Task: estimate the transition-state theory on HSE06-D3(BJ)//r2SCAN+rVV10 result for the reaction O-H* + Y(MeCp)3 → O-Y(MeCp)2* + MeCpH (Y(MeCp)3 = tris(methylcyclopentadienyl)yttrium) at a full inhibitor layer of butanethiol (bound by BuSH + OH* → C4H9S* + H2O; 3.3 per nm²), less one molecule per cell, on amorphous HfO2 with 6.7 OH/nm² (1.19 nm² cell, gas at 10 Pa) (remark: not checked against measurements; one patch of a glass that a learned potential made; the separated products may be too high; with estimated vibrations).
Answer: Arrhenius activation energy of desorption of the gaseous product (250 °C) 0.74 eV and log10 of the rate constant of desorption of the gaseous product in s⁻¹ (250 °C) 9.9

Q: What does transition-state theory on HSE06-D3(BJ)//r2SCAN+rVV10 give for the reaction C2H5O* → C2H4O + H* at a full inhibitor layer of ethanol (bound by EtOH + OH* → C2H5O* + H2O; 5.7 per nm²) on native oxide of Co metal (wurtzite CoO(0001) model, 5.7 bridging OH groups per nm²) (1.40 nm² cell) (remark: r2SCAN+rVV10 missed its lab check on layers' densities and losses; with estimated vibrations)?
A: The Arrhenius activation energy of desorption of the gaseous product (250 °C) is 0.80 eV and the log10 of the rate constant of desorption of the gaseous product in s⁻¹ (250 °C) is 9.2.

Q: What does transition-state theory on r2SCAN+rVV10 give for the reaction [C7H5O2]* + HfCl4 → Cl* + [C7H5O2]HfCl3 at a full inhibitor layer of benzoic acid (bound by PhCOOH + OH* → C7H5O2* + H2O; 3.4 per nm²) on amorphous SiO2 with 4.1 OH per nm² (1.45 nm² cell, gas at 10 Pa) (remark: not checked against measurements; one patch of a glass that a learned potential made; the slab has a lower form; with estimated vibrations)?
A: The Arrhenius activation energy of desorption of the gaseous product (250 °C) is 0.73 eV, the log10 of the prefactor of desorption of the gaseous product in s⁻¹ (250 °C) is 19.6 and the log10 of the rate constant of desorption of the gaseous product in s⁻¹ (250 °C) is 12.6.

Task: estimate the transition-state theory on optB88-vdW//r2SCAN+rVV10 result for the reaction Ru(chd)(cymene·H)* + H2 → RuH(chd)* + cymene·H2 (with further changes of bonds) on amorphous WO3 with 4.1 OH per nm² (a model of tungsten's native oxide), carrying the product of O-H* + Ru(cymene)(chd) → O-Ru(chd)(cymene·H)* (1.46 nm² cell, gas at 10 Pa) (remark: not checked against measurements; one patch of a glass that a learned potential made; other bonds change too).
Answer: Arrhenius activation energy of desorption of the gaseous product (250 °C) 1.55 eV and log10 of the rate constant of desorption of the gaseous product in s⁻¹ (250 °C) 4.6

Q: What does transition-state theory on optB88-vdW//r2SCAN+rVV10 give for the reaction [C6H6N]* + MoCl5 → Cl* + [C6H6N]MoCl4 at a full inhibitor layer of aniline (bound by aniline + OH* → C6H6N* + H2O; 3.3 per nm²) on hexagonal La2O3(0001) surface with a hydroxyl density of 10.0 OH/nm² (1.20 nm² cell, gas at 10 Pa) (remark: not checked against measurements; other bonds change too; the slab has a lower form; the surface has many forms, and lower ones may exist; with estimated vibrations)?
A: The Arrhenius activation energy of desorption of the gaseous product (400 °C) is 1.27 eV and the log10 of the rate constant of desorption of the gaseous product in s⁻¹ (400 °C) is 10.3.

Q: What does transition-state theory on rev-vdW-DF2//r2SCAN+rVV10 give for the reaction [C4H9S]* + GaCl3 → Cl* + [C4H9S]GaCl2 at a full inhibitor layer of butanethiol (bound by BuSH → C4H9S* + ½ H2; 5.6 per nm²) on pristine TiN(100) (1.78 nm² cell, gas at 10 Pa) (remark: not checked against measurements; in the adsorbed product the ligand only bridges to the surface; other bonds change too; the reference layer relaxed to a lower form; with estimated vibrations)?
A: The Arrhenius activation energy of desorption of the gaseous product (250 °C) is 0.92 eV and the log10 of the rate constant of desorption of the gaseous product in s⁻¹ (250 °C) is 10.7.

Q: What does transition-state theory on rev-vdW-DF2//r2SCAN+rVV10 give for the reaction [C4H10O3P]* + Ru(tmm)(CO)3 → [C4H10O3P]Ru(tmm)(CO)2* + CO (Ru(tmm)(CO)3 = tricarbonyl(trimethylenemethane)ruthenium) at a full inhibitor layer of butylphosphonic acid (bound by BuPO3H2 + OH* → PC4H10O3* + H2O; 4.7 per nm²) on amorphous Ta2O5 with 4.7 OH/nm² (1.27 nm² cell, gas at 10 Pa) (remark: not checked against measurements; one patch of a glass that a learned potential made; the separated products may be too high; the slab has a lower form; with estimated vibrations)?
A: The Arrhenius activation energy of desorption of the gaseous product (250 °C) is 0.09 eV and the log10 of the rate constant of desorption of the gaseous product in s⁻¹ (250 °C) is 11.7.

Q: What does transition-state theory on rev-vdW-DF2//r2SCAN+rVV10 give for the reaction O-H* + RuCp2 → O-Ru(C5H5)* + CpH (RuCp2 = bis(cyclopentadienyl)ruthenium) on hydroxylated rutile SnO2(110), with 4.7 terminal OH and 4.7 bridging OH per nm² (1.29 nm² cell, gas at 10 Pa) (remark: not checked against measurements; other bonds change too; sensitive to the slab's thickness)?
A: The Arrhenius activation energy of desorption of the gaseous product (250 °C) is 1.12 eV and the log10 of the rate constant of desorption of the gaseous product in s⁻¹ (250 °C) is 7.3.

Task: estimate the transition-state theory on optB88-vdW//r2SCAN+rVV10 result for the reaction N-H* + RuCp2 → N-Ru(C5H5)* + CpH (RuCp2 = bis(cyclopentadienyl)ruthenium) on amorphous Si3N4 with F and NH surface densities of 4.3 and 4.3 nm⁻², respectively (1.16 nm² cell, gas at 10 Pa) (remark: not checked against measurements; its edge-sharing tetrahedra may be unusually reactive; one patch of a glass that a learned potential made; the slab has a lower form).
Answer: Arrhenius activation energy of desorption of the gaseous product (250 °C) 1.63 eV and log10 of the rate constant of desorption of the gaseous product in s⁻¹ (250 °C) 3.5

Task: estimate the transition-state theory on optB88-vdW//r2SCAN+rVV10 result for the reaction [C4H9O3P]H* + Hf(NMe2)4 → [C4H9O3P]Hf(NMe2)3* + HNMe2 (Hf(NMe2)4 = tetrakis(dimethylamido)hafnium) at a full inhibitor layer of butylphosphonic acid (bound by BuPO3H2 + OH* → PC4H10O3* + H2O; 3.4 per nm²) on amorphous MoO3 with 4.1 OH/nm² (model of the native oxide on Mo) (1.46 nm² cell, gas at 10 Pa) (remark: not checked against measurements; a chelated product may be lower; an upper limit; its electronic state is in doubt; may be too low, as electrons probably enter the slab's coarsely sampled conduction band; one patch of a glass that a learned potential made; with estimated vibrations).
Answer: Arrhenius activation energy of desorption of the gaseous product (250 °C) 0.80 eV and log10 of the rate constant of desorption of the gaseous product in s⁻¹ (250 °C) 7.2

Q: What does transition-state theory on optB88-vdW//r2SCAN+rVV10 give for the reaction [C6H5O]* + HfCl4 → Cl* + [C6H5O]HfCl3 at a full inhibitor layer of phenol (bound by phenol → C6H5O* + ½ H2; 4.7 per nm²) on clean (111) surface of copper (1.48 nm² cell, gas at 10 Pa) (remark: not checked against measurements; with estimated vibrations)?
A: The Arrhenius activation energy of desorption of the gaseous product (250 °C) is 0.86 eV and the log10 of the rate constant of desorption of the gaseous product in s⁻¹ (250 °C) is 10.1.

Q: What does transition-state theory on rev-vdW-DF2//r2SCAN+rVV10 give for the reaction Ru(PhEt)(Et-chd) → Ru(PhEt)* + Et-chd (Ru(PhEt)(Et-chd) = (1-ethyl-1,4-cyclohexadiene)(ethylbenzene)ruthenium) on a-Al2O3 with 7.2 F/nm² (1.11 nm² cell, gas at 10 Pa) (remark: not checked against measurements; one patch of a glass that a learned potential made; the slab has a lower form)?
A: The Arrhenius activation energy of desorption of the gaseous product (250 °C) is 0.35 eV and the log10 of the rate constant of desorption of the gaseous product in s⁻¹ (250 °C) is 13.0.

Task: estimate the transition-state theory on r2SCAN+rVV10 result for the reaction O-H* + MoCl5 → O-MoCl4* + HCl at a full inhibitor layer of (dimethylamino)trimethylsilane (bound by SiMe3(NMe2) + H* → SiC3H9* + C2H7N; 3.4 per nm²), less one molecule per cell, on Si(100)-(2×1), with one OH and one H on each dimer, and every OH on the same side of the row (1.18 nm² cell, gas at 10 Pa) (remark: not checked against measurements; with estimated vibrations).
Answer: Arrhenius activation energy of desorption of the gaseous product (400 °C) 0.17 eV, log10 of the prefactor of desorption of the gaseous product in s⁻¹ (400 °C) 14.4 and log10 of the rate constant of desorption of the gaseous product in s⁻¹ (400 °C) 13.1

Task: estimate the transition-state theory on optB88-vdW//r2SCAN+rVV10 result for the reaction C4H7O2* + H2O → nPrCOOH + OH* at a full inhibitor layer of butanoic acid (bound by nPrCOOH → C4H7O2* + ½ H2; 6.3 per nm²) on clean (0001) surface of ruthenium (1.57 nm² cell, gas at 10 Pa) (remark: r2SCAN+rVV10 missed its lab check on layers' densities and losses).
Answer: Arrhenius activation energy of desorption of the gaseous product (250 °C) 1.15 eV and log10 of the rate constant of desorption of the gaseous product in s⁻¹ (250 °C) 9.1

Q: What does transition-state theory on rev-vdW-DF2//r2SCAN+rVV10 give for the reaction Mo(PhEt)2 → Mo(PhEt)* + PhEt (Mo(PhEt)2 = bis(ethylbenzene)molybdenum) on amorphous InGaZnO4 with 6.9 OH/nm² (1.16 nm² cell, gas at 10 Pa) (remark: not checked against measurements; one patch of a glass that a learned potential made; the slab has a lower form)?
A: The Arrhenius activation energy of desorption of the gaseous product (250 °C) is 0.40 eV and the log10 of the rate constant of desorption of the gaseous product in s⁻¹ (250 °C) is 12.8.